Ba2Cu3NiP8 (P-4m2) | PBEsol | D(E) averaged from about 0.4 eV below to about 0.4 eV above EF: 0.216 states/eV per atom | mixing energy relative to BaNi2P4 and BaCu2P4 in the I4/mmm structure: -14.76 meV atom⁻¹
Ge3Sb2SeTe5 (Cm), neutral Te vacancy (VTe) (site 5 of 5), supercell of 33 atoms | r2SCAN+SOC | D(E) averaged from about 0.4 eV below to about 0.4 eV above EF: 0.366 states/eV per atom
InAlPSb (P3m1), Bi-on-Sb substitution (BiSb), 5.56% Bi-doped | r2SCAN | D(E) averaged from about 0.4 eV below to about 0.4 eV above EF: 0.067 states/eV per atom
TiS (titanium(II) sulfide) (P-6m2) | MS0 | D(E) averaged from about 0.4 eV below to about 0.4 eV above EF: 0.235 states/eV per atom
SrRuZnP (P4/nmm), neutral Sr vacancy, 32-atom cell | HSE06 | D(E) averaged from about 0.4 eV below to about 0.4 eV above EF: 0.353 states/eV per atom
NiSi2 (nickel disilicide) (I4/mmm), Al-on-Ni substitution (AlNi), (001)-oriented, in-plane biaxial strain of -0.75%, 1 of 8 sites doped | PBEsol | D(E) averaged from about 0.4 eV below to about 0.4 eV above EF: 0.309 states/eV per atom
YCu4Ga6 (P-6m2) | HSE12s | D(E) averaged from about 0.4 eV below to about 0.4 eV above EF: 0.284 states/eV per atom
USbTe (P4/nmm), neutral Sb-on-Te antisite (SbTe), supercell of 24 atoms | r2SCAN | D(E) averaged from about 0.4 eV below to about 0.4 eV above EF: 0.968 states/eV per atom | electron spin polarization in an energy window around EF: 75.87 % | total spin moment ms of the cell: 20.33 μ_B | highest spin magnetic moment among all atomic sites: 2.543 μ_B
TiMoN (P4/nmm), W substituting for Mo, 1 in 8 | r2SCAN | D(E) averaged from about 0.4 eV below to about 0.4 eV above EF: 0.540 states/eV per atom
Sc8ZrN6 (R-3) | HSE06 | D(E) averaged from about 0.4 eV below to about 0.4 eV above EF: 0.264 states/eV per atom
YRhAuAg (Pmmm) | r2SCAN (remark: doubtful) | D(E) averaged from about 0.4 eV below to about 0.4 eV above EF: 0.208 states/eV per atom
Mn5Te6 (R-3) | PBEsol (remark: doubtful) | D(E) averaged from about 0.4 eV below to about 0.4 eV above EF: 0.896 states/eV per atom
Cr12Pd3Rh (Fm-3) | PBEsol | D(E) averaged from about 0.4 eV below to about 0.4 eV above EF: 1.376 states/eV per atom | mixing energy relative to Cr3Rh and Cr3Pd in the Pm-3n structure: 1.300 meV atom⁻¹
Ti2Ge (I4/mcm) | HISS | D(E) averaged from about 0.4 eV below to about 0.4 eV above EF: 0.341 states/eV per atom
Ti2TaNbAl10Hg2 (P4mm), dopant pair: middle | optB88-vdW | D(E) averaged from about 0.4 eV below to about 0.4 eV above EF: 0.548 states/eV per atom
V3Mo3Si2 (R32) | r2SCAN+D3(BJ) | D(E) averaged from about 0.4 eV below to about 0.4 eV above EF: 0.451 states/eV per atom